With HSE06, we obtain for CsNa(BH4)2 (space group R-3m) a calculated E_g of 6.77 eV.

Calculations on Cs3PaNp2S6 (space group #12) with HSE06 yield a calculated E_g of 0.00 eV.

With HSE06, we obtain for CuMnAu2O6 (space group C2/c) a calculated E_g of 1.02 eV.

Calculations on AlBr3·6H2O (space group #167) with HSE06 yield a calculated E_g of 5.55 eV.

Calculations on RhPd14Sb (space group #38) with r2SCAN yield a calculated E_g of 0.00 eV.

With HSE06, we obtain for Cs4U3Si4O17 (space group #8) a calculated E_g of 2.40 eV.

With HSE06, we obtain for K2CeCl8 (space group #12) a calculated E_g of 3.00 eV.

With HSE06, we obtain for Rh2Cm5O12 (space group #12) a calculated E_g of 0.24 eV.